{"compound": "low-density non-crystalline InGaZnO₄ (mass density 4.75 g/cm³)", "system": "O atom (bonded to 1 In and 2 Ga at 1.87 to 2.14 Å), quenched structure 3, no defects", "method": "r2SCAN with semicore states", "remark": "such values missed their lab check; a learned potential made the glass", "¹⁷O NMR quadrupolar coupling parameter C_Q [MHz]": 6.15}